Simulation summary

gaseous RuI2(CO)3, name: tricarbonyldiiodoruthenium by ωB97M-V//ωB97X-D3(BJ) → I 5p share of the orbital emptied by vertical ionization 78 %, Ru 4d share of the orbital emptied by vertical ionization 20 %, root-mean-square radius of the orbital emptied by vertical ionization 2.7 Å